DFT results

We ran rev-vdW-DF2 on the band of the Si-C stretch of CH3 bonded to Si (one mode per cell) at the reacting site after the step SiMe3(NMe2) → SiMe3* + NMe2* on pristine Mo(110) slab (1.1 nm² cell) (remark: the product may have lower forms) and found that its avg. bond length (stretching bonds) is 1.909 Å.
We ran dielectric-dependent range-separated hybrid r2SCAN on an adatom of K on free-standing monolayer 1T-SnSe2 (remark: a shallow level, mostly set by the cell's size; depends on the cell's size; such values missed their lab check) and found that its charge-state transition level (+/0) referenced to the VBM is 1.64 eV, its charge-state transition level (+/0) under the CBM is 0.72 eV and its Fermi-level position of the +1/0 charge-state transition, with the vacuum level as zero is -5.41 eV.
When Al on Si's site at the perfect screw dislocation in Si in Fd-3m (Burgers vector 1/2⟨110⟩, line along ⟨110⟩, core structure: glide set, reconstructed with a double period, one defect per 15.4 Å of line) is calculated with dielectric-dependent r2SCAN hybrid on r2SCAN geometries (remark: the same calculation in r2SCAN missed its lab check), the binding energy to the dislocation in charge state -1 (positive = attractive) is 0.36 eV.
When attack by H2F3⁻(aq) on the SiON model cluster Si(NH2)2(OH)-OSiH3 with rupture of the Si–O bond (3 further explicit waters, etchant at 1 mol/L, associative path) is calculated with ωB97M-V/C-PCM//B3LYP-D4 (remark: this method missed its lab check; probably overstates the barrier, as another protonated group would leave first), the Δ‡G at 25 °C (greatest increase from the reactants or any preceding local minimum) is 93.3 kJ mol⁻¹ and the log10 of the per-bond transition state theory rate in s⁻¹ at 25 °C in 1 M etchant is -3.6.
When a Ga atom (bonded to 4 O; 2.57 Å from the defect) at interstitial H (charge -1; as a hydroxyl; nearest metals Ga at 2.5 Å, Ga at 2.6 Å, Ga at 2.8 Å, Ga at 3.0 Å and Ga at 3.2 Å) in amorphous indium-gallium oxide (1:5 In:Ga) is calculated with DFT (r2SCAN) (remark: such values missed their lab check; a learned potential made the glass; metals trap two of the electrons, and in HSE06 such forms are almost never as stable as charge +1; includes a lasting rearrangement of the glass), the ⁷¹Ga QCC (C_Q) is 24.0 MHz and the quadrupolar asymmetry is 0.82.
We ran r2SCAN ΔSCF on r2SCAN+rVV10 geometries on a Zr atom (in C9H17N2Zr; bonded to 2 N and 5 C, and to 2 O of the surface) of the adsorbed product of the step ZrCp(NMe2)3 → Zr(C5H5)(NMe2)2* + NMe2* on bare monoclinic-phase HfO2 (-111) substrate (coverage 0.76 per nm²) (remark: not checked against measurements; the product may have lower forms; less sure for a transition metal in a compound) and found that its zirconium 3d5/2 core-level binding-energy shift relative to gas-phase CpZr(NMe2)3 Zr bonded to 3 N and 5 C is 1.20 eV, its initial-state part of the Zr 3d5/2 shift (relative to Zr bonded to 3 N and 5 C in gaseous ZrCp(NMe2)3) is 2.22 eV and its final-state (screening) part of the Zr 3d5/2 shift (relative to Zr bonded to 3 N and 5 C in gaseous ZrCp(NMe2)3) is -1.02 eV.
When a Ge-for-Si substitution next to Na at an interstitial site in low quartz (SiO2) (net spin 1 μB at charge 0 and 0 μB at charge -1, in a metastable form at charge -1) is calculated with hybrid DFT (HSE06) (remark: one charge is never the lowest (negative U); such values missed their lab check), the 0 K emission peak width (FWHM) for capture of a VBM hole by the -1 charge state is 0.69 eV.
When a Li-for-Zn substitution in ordered ZnSe0.25S0.75 in No. 215 (an ordered alloy) is calculated with DD-RSH-CAM, the Li–S nearest-neighbour bond length for charge +1 is 2.22 Å, the off-center displacement of Li (charge state +1) is 0.52 Å, the Li–S nearest-neighbour bond length for charge -1 is 2.34 Å and the off-center displacement of Li (charge state -1) is 0.06 Å.
When the reaction Ta-N + NH3 → Ta-NH2 + H-N of one molecule with one Ta-N bond in non-crystalline Ta3N5 (at one 1.97 Å bond picked for a low transition state, with the attacked Ta bonded to 5 N, and the leaving N to 3 Ta at angles of 100° and 135° to the bond) is calculated with r2SCAN+rVV10 (remark: this method missed its lab check on reaction energies; a learned potential made the glass; other bonds change too; the search is unsure in glasses with a metal; the attacked bond doesn't fully break), the change in Gibbs free energy on reaction at 1 bar per gaseous species and 25 °C is 0.35 eV, the change in Gibbs free energy on reaction at 1 bar per gaseous species and 400 °C is 1.01 eV and the change in Gibbs free energy on reaction at 1 bar per gaseous species and 900 °C is 1.86 eV.
When an B atom dissolved interstitially in amorphous TaB2 (relaxed from the largest voids, mean over sites) is calculated with DFT (r2SCAN) (remark: not checked against measurements; a learned potential made the glass), the solution energy referenced to bulk B is 0.45 eV.
We ran transition-state theory on r2SCAN+rVV10 on the reaction AlMe3 → AlMe2* + Me* (dissociative adsorption) on clean copper (110) surface (1.08 nm² cell) (remark: this method missed its lab check on barriers) and found that its log10[k(100 °C)/s⁻¹], starting from the adsorbed state is 11.2, its log10[k(200 °C)/s⁻¹], starting from the adsorbed state is 11.6, its log10[k(300 °C)/s⁻¹], starting from the adsorbed state is 11.8 and its log10[k(400 °C)/s⁻¹], starting from the adsorbed state is 11.9.
When the aqueous species VOF3(OH)²⁻ (trigonal bipyramidal, doublet) is calculated with B3LYP-D4/C-PCM with 12 explicit outer waters, the mean length of the V–F bonds is 1.939 Å, the average V–O(oxo) bond length is 1.603 Å, the V–O(H) bond length (avg.) is 1.911 Å, the n_HB donated to outer-shell waters is 1 and the number of H-bonds accepted by the solute from the outer waters is 8.
When Sc on Si's site in 3C-SiC in F-43m (3C polytype, charge 0, spin 1/2, about C3v symmetry, nucleus: Si with 4 C at 1.88 Å, 4.53 Å from the atom with the most spin, mean of 3 alike) is calculated with PBEsol on HSE06 geometries (remark: the isotropic part lacks core polarization), the Si-29 contact hyperfine constant is -2.13 MHz and the ²⁹Si anisotropic HFCC A_aniso (A∥ = A_iso + 2A_aniso) is -1.51 MHz.
We ran transition-state theory on r2SCAN+rVV10 with RPBE's prefactor on a single osmium atom on the (100) face of iron (remark: this method missed its lab check on barriers; the prefactor is assumed, and may be tenfold off) and found that its exchange rate per path with a surface atom at 25 °C is 0.0019 s⁻¹, its exchange rate per path with a surface atom at 100 °C is 2.2 s⁻¹, its exchange rate per path with a surface atom at 250 °C is 6500 s⁻¹ and its exchange rate per path with a surface atom at 400 °C is 550000 s⁻¹.
When a surface O atom (bonded to Al, and to Si of the adsorbate; level with the adsorbate-free surface's top heavy atom) beside the adsorbed product of the step O-H* + SiMe3(NMe2) → O-SiMe3* + HNMe2 on hydroxylated α-Al2O3(0001) surface with 5.1 terminal and 5.1 bridging OH groups per nm² (coverage 0.73 per nm²) is calculated with r2SCAN on r2SCAN+rVV10 geometries (remark: the product may have lower forms), the ground-state Bader charge of O is -1.64 e and the Bader charge on O in the core-hole state, including the charge of the hole is -0.90 e.
We ran DFT (r2SCAN) on a Ga atom (bonded to 5 O; 3.91 Å from the defect) at an O vacancy with one H 3.9 Å away (charge +1; as H on metal; the missing O was bonded to 3 Ga; the metals nearest to the vacant site are Ga at 1.8 Å, Ga at 2.1 Å, Ga at 2.4 Å, Ga at 2.9 Å and Ga at 3.2 Å) in amorphous Ga-Zn oxide (Ga:Zn = 5:1) (remark: such values missed their lab check; a learned potential made the glass; the sign means little, as η is near 1) and found that its ⁷¹Ga QCC (C_Q) is -19.5 MHz and its quadrupolar asymmetry is 0.93.